Calculated properties

HfSi2O6 in C222
functional: r2SCAN
remark: doubtful
hole effective mass (harmonic mean over directions): 2.282 mₑ

trigonal selenium, +4.5% uniaxial deformation along [11-20]
functional: vdW-DF2
elastic strain energy: 2.028 meV atom⁻¹
uniaxial stress (tension positive): 0.488 GPa